crystal, symmetry, system, method, result
delafossite CuInO2, R-3m, -, PBEsol, lowest optical phonon at the zone centre (negative if imaginary) 125.5 cm⁻¹
R8 silicon, -, P = 2.5 GPa, SCC-DFTB (tight binding), lowest optical phonon at the zone centre (negative if imaginary) 130.7 cm⁻¹
RuSi (ruthenium monosilicide), "P2₁3, No. 198", lattice parameters set to FeSi values, PET-MAD-S 1.6+D3(BJ) (machine-learned potential), lowest optical phonon at the zone centre (negative if imaginary) 212.4 cm⁻¹
TiSn, P63/mmc, -, rev-vdW-DF2, lowest optical phonon at the zone centre (negative if imaginary) 47.22 cm⁻¹
NiAs-type nickel(II) telluride, "P6₃/mmc, No. 194", under biaxial strain of -0.5% in the (0001) plane, SevenNet-l3i5 (machine-learned potential), lowest optical phonon at the zone centre (negative if imaginary) 24.48 cm⁻¹
Nb₈Ni₂AlSi, "P422, No. 89", -, PET-OMat-S (machine-learned potential), lowest optical phonon at the zone centre (negative if imaginary) 105.2 cm⁻¹
Ge₂SSe, "R3̄m, No. 166", P = 4 GPa, PBE, lowest optical phonon at the zone centre (negative if imaginary) -70.57 cm⁻¹
CaMgAsI, "Pmm2, No. 25", under biaxial strain of +3% in the (001) plane, PBEsol, lowest optical phonon at the zone centre (negative if imaginary) 44.95 cm⁻¹
GaB₂N₂P, "P3m1, No. 156", -, MACE-MPA-0 (machine-learned potential), lowest optical phonon at the zone centre (negative if imaginary) 147.2 cm⁻¹
Fe₂PtPd, "Pmmm, No. 47", -, EAM (force field), lowest optical phonon at the zone centre (negative if imaginary) 81.80 cm⁻¹
NaLiAu₂Ge₂, "Imm2, No. 44", -, PET-OMat-S (machine-learned potential), lowest optical phonon at the zone centre (negative if imaginary) 41.72 cm⁻¹
Li₂TaNbO₆, "Fm3̄m, No. 225", -, PBEsol, lowest optical phonon at the zone centre (negative if imaginary) -225.8 cm⁻¹; mean electronic relative permittivity 5.726; long-wavelength refractive index (mean over directions) 2.393; birefringence (extraordinary less ordinary index) 0.000
CsYSn₂O₆, "P4/mmm, No. 123", -, PET-OMat-S (machine-learned potential), lowest optical phonon at the zone centre (negative if imaginary) -150.6 cm⁻¹
Ga₂Al₂GeO₈, "Cm, No. 8", -, SevenNet-l3i5 (machine-learned potential), lowest optical phonon at the zone centre (negative if imaginary) 119.6 cm⁻¹
SrCaZr₂O₆, "Imm2, No. 44", -, rigid-ion Morse (force field), lowest optical phonon at the zone centre (negative if imaginary) 72.21 cm⁻¹
Ru₄GeSi₃, "R3, No. 146", -, PET-OMat-S (machine-learned potential), lowest optical phonon at the zone centre (negative if imaginary) 135.9 cm⁻¹